First-principles data

r²SCAN gives PtAgPS2 (Cmc2_1) (remark: signs depend on the cell's orientation) a SHG coefficient d32 of 148 pm/V, a SHG coefficient d33 of -54.4 pm/V and a SHG coefficient d31 of -6.90 pm/V.
r²SCAN gives PrP3O9·3H2O (P-6) (remark: signs depend on the cell's orientation) a SHG coefficient d22 of -0.24 pm/V and a SHG coefficient d11 of -0.09 pm/V.
r²SCAN gives Sn2Mg3O7 (Cmc2_1) (remark: signs depend on the cell's orientation) a SHG coefficient d33 of -1.57 pm/V, a SHG coefficient d31 of 0.54 pm/V and a SHG coefficient d32 of 0.03 pm/V.
r²SCAN gives BaGa2GeS6 (P1) (remark: signs depend on the cell's orientation) a SHG coefficient d31 of 4.89 pm/V, a SHG coefficient d32 of -4.05 pm/V, a SHG coefficient d14 of 3.82 pm/V and a SHG coefficient d13 of 3.68 pm/V.
r²SCAN predicts that Te2Se (R3m) (remark: signs depend on the cell's orientation) has a SHG coefficient d33 of 267 pm/V, a SHG coefficient d31 of 68.9 pm/V and a SHG coefficient d22 of 53.5 pm/V.
r²SCAN gives MgAg2GeS4 (Pmn2_1) (remark: signs depend on the cell's orientation) a SHG coefficient d33 of 15.8 pm/V, a SHG coefficient d32 of -5.49 pm/V and a SHG coefficient d31 of 1.07 pm/V.
r²SCAN predicts that SnKAs (P6_3mc) (remark: signs depend on the cell's orientation) has a SHG coefficient d33 of -70.4 pm/V and a SHG coefficient d31 of -3.05 pm/V.
r²SCAN gives CaSiTeO6 (P312) (remark: signs depend on the cell's orientation) a SHG coefficient d22 of -3.12 pm/V.